We ran GGA-PBEsol on Cr at the Rh position (CrRh) in MgRh2O4 (space group I41/amd) (1 of 8 replaced) and found that its total spin magnetic moment of the cell is 3 Bohr magnetons and its maximum local spin moment is 2.764 Bohr magnetons.
We ran DFT-LDA on a neutral Zn monovacancy (VZn) in BeZnO2 (space group P3m1) (36-atom supercell) (remark: doubtful: the moment doesn't fit the electron count, so bands are partly filled on this k-mesh) and found that its total spin magnetic moment of the cell is 1.202 Bohr magnetons and its maximum local spin moment is 0.196 Bohr magnetons.
When S substituting for Cl (site 1 of 2) in alpha-MoCl3 (space group C2/m) (1 in 24) is calculated with DFT-LDA, the total spin magnetic moment of the cell is 1 Bohr magnetons and the maximum local spin moment is 1.151 Bohr magnetons.
We ran GGA-PBEsol on Cl at the S position (ClS) in defect chalcopyrite ZnGa2S4 (space group I-4) (1 of 20 replaced) and found that its total spin magnetic moment of the cell is 0.926 Bohr magnetons and its maximum local spin moment is 0.183 Bohr magnetons.
We ran r²SCAN on a neutral Cu monovacancy (VCu) in 2H-GaCuO2 (32-atom supercell) and found that its total spin magnetic moment of the cell is 1 Bohr magnetons and its maximum local spin moment is 0.157 Bohr magnetons.
We ran rev-vdW-DF2 on a neutral W-on-Se antisite (site 2 of 6) in WMo3Se6Te2 (space group P3m1) (36-atom cell) (remark: doubtful: the moment doesn't fit the electron count, so bands are partly filled on this k-mesh) and found that its total spin magnetic moment of the cell is 1.25 Bohr magnetons and its maximum local spin moment is 0.545 Bohr magnetons.
We ran GGA-PBEsol on Sc at the Mo position (ScMo) (site 2 of 3) in ordered W0.25Mo0.75S2 (space group P1) (1 of 12 replaced) (remark: doubtful) and found that its total spin magnetic moment of the cell is 0.287 Bohr magnetons and its maximum local spin moment is 0.042 Bohr magnetons.
We ran WC on a neutral Ni monovacancy (VNi) in NiPtF6 (space group R-3) (32-atom supercell) and found that its total spin magnetic moment of the cell is 7.999 Bohr magnetons and its maximum local spin moment is 1.644 Bohr magnetons.